Calculated properties

[HSE06] monoclinic HfO₂ (P2₁/c), Y–In defect pair (Y_Hf–In_Hf), charge -1, spin 1/2, about C1 symmetry, nucleus: Hf with 7 O at 2.03 to 2.24 Å, 2.13 Å from the atom with the most spin (remark: this charge is never the stable one): net spin on the atom (in its Voronoi cell) = -0.010 electrons, net p spin on the atom (in its PAW sphere) = -0.001 electrons, net d spin on the atom (in its PAW sphere) = -0.010 electrons
[r2SCAN on HSE06 geometries] cubic O₃Y₂, Fe-on-Y substitution (Fe_Y), charge +1, spin 2, on the Y site with 6 O at a mean 2.28 Å, about Ci symmetry, nucleus: Y with 6 O at 2.23 to 2.43 Å, 3.47 Å from the atom with the most spin, mean of 2 alike: net spin on the atom (in its Voronoi cell) = 0.002 electrons
[DD-PBE0 on HSE06 geometries] hexagonal La₂O₃ (P-3m1), Si–N defect pair (Si_La–N_O), charge -1, spin 1/2, on the O site with 4 La at a mean 2.39 Å, about C1 symmetry, nucleus: La with 7 O at 2.32 to 2.74 Å, 6.71 Å from the atom with the most spin (remark: this charge is never the stable one; the cell is far too small for this state): net spin on the atom (in its Voronoi cell) = 0.005 electrons
[DD-PBE0 on HSE06 geometries] β-Ga₂O₃, Ti–Li defect pair (Ti_Ga–Li_Ga), charge +2, spin 3/2, on the Ga site with 4 O at a mean 1.84 Å and the Ga site with 6 O at a mean 2.00 Å, about Cs symmetry, nucleus: Ga with 6 O at 1.93 to 2.06 Å, 4.4 Å from the atom with the most spin, mean of 2 alike (remark: the ground state is unsure): net spin on the atom (in its Voronoi cell) = -0.006 electrons
[r2SCAN on HSE06 geometries] zinc-blende InP, P–Mg defect pair (P_In–Mg_In), charge 0, spin 1/2, about C1 symmetry, nucleus: In with 4 P at 2.54 to 2.61 Å, 6.43 Å from the atom with the most spin: net spin on the atom (in its Voronoi cell) = 0.016 electrons
[DD-PBE0 on HSE06 geometries] HfO₄Si (I4₁/amd), H–B defect pair (Hᵢ–B_Si), charge -1, spin 1/2, about C1 symmetry, nucleus: Hf with 8 O at 2.10 to 2.35 Å, 3.41 Å from the atom with the most spin (remark: this charge is never the stable one): net spin on the atom (in its Voronoi cell) = 0.018 electrons
[HSE06] 4H-CSi (P6₃mc), Sc–O defect pair (Sc_Si–O_C), 4H polytype, charge 0, spin 1/2, on the hexagonal site of C and the quasi-cubic site of Si, about C1 symmetry, nucleus: Si with 4 C at 1.83 to 1.90 Å, 3.06 Å from the atom with the most spin: net spin on the atom (in its Voronoi cell) = 0.011 electrons, net s spin on the atom (in its PAW sphere) = 0.002 electrons, net p spin on the atom (in its PAW sphere) = 0.001 electrons, net d spin on the atom (in its PAW sphere) = 0.001 electrons
[HSE06] zinc-blende AsGa, vanadium-on-Ga substitution, charge -1, spin 3/2, about C3v symmetry, nucleus: Ga with 4 As at 2.44 to 2.47 Å, 3.98 Å from the atom with the most spin, mean of 6 alike: net spin on the atom (in its Voronoi cell) = 0.009 electrons, net s spin on the atom (in its PAW sphere) = 0.005 electrons, net p spin on the atom (in its PAW sphere) = 0.005 electrons, net d spin on the atom (in its PAW sphere) = -0.001 electrons
[PBEsol on HSE06 geometries] cubic GaP, Mn-on-Ga substitution (Mn_Ga), charge 0, spin 2, about C3v symmetry, nucleus: P with 3 Ga at 2.34 to 2.35 Å and 1 Mn at 2.40 Å, 2.4 Å from the atom with the most spin, mean of 3 alike: net spin on the atom (in its Voronoi cell) = 0.029 electrons
[PBEsol on HSE06 geometries] ordered Hf₀.₅Zr₀.₅O₂ (Pc), Ta–La defect pair (Ta_Hf–La_Zr), polar orthorhombic phase, Hf and Zr in alternate (001) planes, charge -1, spin 1/2, about C1 symmetry, nucleus: Ta with 7 O at 1.93 to 2.30 Å, part of the defect and with the most spin: net spin on the atom (in its Voronoi cell) = 0.538 electrons
[PBEsol on HSE06 geometries] rutile O₂Ti (P4₂/mnm), Tc-on-Ti substitution (Tc_Ti), charge +1, spin 1, about C2 symmetry, nucleus: Ti with 6 O at 1.88 to 2.03 Å, 3.01 Å from the atom with the most spin, mean of 2 alike: net spin on the atom (in its Voronoi cell) = 0.018 electrons
[HSE06] diamond-cubic Ge (Fd-3m), vacancy–Sb defect pair (V_Ge–Sb_Ge), at the measured lattice, charge -2, spin 1/2, about Cs symmetry, nucleus: Ge with 3 Ge at 2.48 to 2.53 Å, with the most spin, mean of 2 alike (remark: probably depends on the cell's size): net spin on the atom (in its Voronoi cell) = 0.159 electrons, net s spin on the atom (in its PAW sphere) = 0.042 electrons, net p spin on the atom (in its PAW sphere) = 0.062 electrons